Simulation summary

Cu$_2$In$_2$S$_3$Se (No. 5) | GGA-PBEsol (remark: doubtful) | ρ 5.114 g/cm^3
Au3Sb4Sn2 (P-3m1) | GGA-PBEsol (remark: doubtful) | ρ 9.533 g/cm^3
Li2CuGe (F-43m) | GGA-PBE | ρ 4.631 g/cm^3 | mean nearest-neighbour distance 2.595 Å | lattice parameter a 5.993 Å | mean bond length between the Cu site and its 8 nearest neighbours 2.595 Å
Sr$_2$SbVO$_6$ (No. 123) | GGA-PBEsol | ρ 5.872 g/cm^3 | mean nearest-neighbour distance 2.121 Å | lattice parameter a 3.953 Å | c-axis length 8.036 Å | mean bond length between the Sr site and its 6 nearest neighbours 2.720 Å
HgZnS$_2$ (No. 186) | GGA-PBEsol | ρ 6.174 g/cm^3 | mean nearest-neighbour distance 2.376 Å | lattice parameter a 3.954 Å | c-axis length 13.11 Å | mean bond length between the S site and its 4 nearest neighbours 2.439 Å
Ba$_2$HfTiSe$_6$ (No. 164) | GGA-PBEsol | ρ 6.235 g/cm^3 | mean nearest-neighbour distance 2.760 Å | lattice parameter a 7.016 Å | c-axis length 6.090 Å | mean bond length between the Ti site and its 6 nearest neighbours 2.565 Å
Ba$_2$NbSnO$_6$ (No. 123) | GGA-PBE | ρ 6.457 g/cm^3 | mean nearest-neighbour distance 2.235 Å | lattice parameter a 4.202 Å | c-axis length 8.481 Å | mean bond length between the Nb site and its 6 nearest neighbours 2.055 Å
Cs$_3$PtO$_2$ (No. 136) | GGA-PBE | ρ 5.725 g/cm^3 | mean nearest-neighbour distance 2.491 Å | lattice parameter a 6.754 Å | c-axis length 7.959 Å | first-shell ⟨d⟩ at the Cs site 3.077 Å
Ga$_3$As$_2$Sb (No. 6) | GGA-PBE | ρ 5.165 g/cm^3 | mean nearest-neighbour distance 2.516 Å | lattice parameter a 7.244 Å | unit cell dimension b 4.176 Å | c-axis length 10.22 Å | conventional unit cell angle β 90.06 deg
Ge$_2$Sc$_2$Se$_2$Te$_3$ (No. 8) | GGA-PBEsol | ρ 5.511 g/cm^3 | mean nearest-neighbour distance 2.707 Å | lattice parameter a 12.68 Å | unit cell dimension b 5.680 Å | c-axis length 9.037 Å | conventional unit cell angle β 134.1 deg
Cd2Zn2S3Te (Pmmm) | r²SCAN | ρ 5.842 g/cm^3 | mean nearest-neighbour distance 2.654 Å | lattice parameter a 3.863 Å | unit cell dimension b 5.392 Å | c-axis length 7.907 Å | mean bond length between the Zn site and its 6 nearest neighbours 2.742 Å
PbLaSn$_2$O$_6$ (No. 155) | GGA-PBE | ρ 7.649 g/cm^3 | mean nearest-neighbour distance 2.218 Å | lattice parameter a 5.956 Å | c-axis length 14.40 Å | mean bond length between the Pb site and its 3 nearest neighbours 2.537 Å
copper(II) selenate (CuSeO$_4$) (No. 63) | GGA-PBE | ρ 4.486 g/cm^3 | mean nearest-neighbour distance 1.722 Å | lattice parameter a 5.581 Å | unit cell dimension b 8.143 Å | c-axis length 6.728 Å | mean bond length between the Cu site and its 6 nearest neighbours 2.123 Å
Zr$_2$NbC$_3$ (No. 164) | GGA-PBE | ρ 6.951 g/cm^3 | mean nearest-neighbour distance 2.300 Å | lattice parameter a 3.272 Å | c-axis length 8.025 Å | mean bond length between the Zr site and its 6 nearest neighbours 2.337 Å
TlI (Fm-3m) | GGA-PBE | ρ 6.117 g/cm^3 | mean nearest-neighbour distance 3.556 Å | lattice parameter a 7.112 Å | mean bond length between the I site and its 6 nearest neighbours 3.556 Å; vs measured: TlI (Cmcm): density 7.1 g/cm³ (298 K)
SiGe$_5$Sb$_8$ (No. 6) | r²SCAN | ρ 5.173 g/cm^3 | mean nearest-neighbour distance 2.648 Å | lattice parameter a 10.96 Å | unit cell dimension b 4.053 Å | c-axis length 11.16 Å | conventional unit cell angle β 117.8 deg